crystal  symmetry  functional  result
tetragonal cobalt ruthenium zinc nitride (Co$_{2}$RuZnN)  #123  DFT (r2SCAN)  volume-normalized absorption cross section of a small nanosphere in water (400–700 nm) 17 μm²/μm³; volume-normalized absorption cross section of a small nanosphere in water (700–1350 nm) 3.6 μm²/μm³
orthorhombic W$_{2}$KO$_{2}$Br$_{6}$  #71  hybrid DFT (HSE06)  calculated band gap 0.00 eV
SrAg2InSe4  I-42m  r2SCAN+rVV10  bare Drude plasma energy 2.58 eV; minimum unscreened ħω_p over polarizations 0.44 eV; first (lowest) plasmon energy 1.05 eV; interband transition threshold 0.53 eV; spectral width of the transmission window above the plasmon 0.00 eV; absorptance averaged over the solar spectrum in the opaque limit 73 %
orthorhombic Nb$_{10}$Si$_{3}$B$_{3}$  #42  DFT (r2SCAN)  ħω_p 2.67 eV; root mean square (RMS) electron velocity on the Fermi surface 4.12 ×10⁵ m/s; electrical resistivity times electron MFP 30.2 ×10⁻¹⁶ Ω m²; min. plasma freq. 2.61 eV; highest plasma frequency ω$_{p}$ in any direction 2.74 eV; resistivity–mean free path product along the best axis 27.3 ×10⁻¹⁶ Ω m²
tetragonal La-Ir-Sn compound La$_{2}$IrSn$_{8}$  #123  DFT (r2SCAN)  interband ε$_{2}$ at 3 eV 16; interband ε$_{2}$ at 5 eV 7.3
shandite-type Pb$_{2}$Rh$_{3}$S$_{2}$  -  DFT (r2SCAN)  ⟨q$_{Bader}$⟩(Rh) -0.06 e; ⟨q$_{Bader}$⟩(Pb) 0.71 e; ⟨q$_{Bader}$⟩(S) -0.62 e
rhombohedral yttrium fluorosulfide (YSF)  #166  r2SCAN shifted to the HSE06 gap  refractive index at 589 nm (E ⊥ c) 2.15; n (E ∥ c, λ = 589 nm) 2.25
orthorhombic Pd-Au-In compound Pd$_{3}$AuIn  #63  DFT (r2SCAN)  worst-axis ρ$_{0λ}$ 13.7 ×10⁻¹⁶ Ω m²
Y2Ru5B4  Fmmm  DFT (r2SCAN)  elastic stiffness C44 69.5 GPa; elastic stiffness C55 94.9 GPa; elastic stiffness C66 55.9 GPa
rhombohedral Mg-Ni-Cu compound Mg$_{4}$NiCu$_{2}$  #166  DFT (r2SCAN)  interband ε$_{2}$ at 3 eV 8.6; interband ε$_{2}$ at 5 eV 3.2
Rb2SnTe2S  P-1  r2SCAN+rVV10  VBM-referenced center of mass of the occupied Te 5s partial DOS -9.73 eV; Te 5p orbital occupancy per atom 4.8; VBM-referenced center of mass of the occupied Te 5p partial DOS -0.90 eV; S 3p orbital occupancy per atom 4.8; VBM-referenced center of mass of the occupied S 3p partial DOS -2.39 eV
orthorhombic zinc sulfate (ZnSO$_{4}$)  #63  r2SCAN shifted to the HSE06 gap  photon energy at which the direct absorption coefficient reaches 1 μm⁻¹ 7.48 eV; calculated energy difference ΔE (absorption onset minus band gap) 1.59 eV; photon energy at which the direct absorption coefficient reaches 10 μm⁻¹ 8.07 eV; optical absorption coefficient for vertical transitions at a wavelength of 589 nm 0.00 per μm; photovoltaic efficiency limit of a 0.5 μm film from direct optical transitions 0.0 %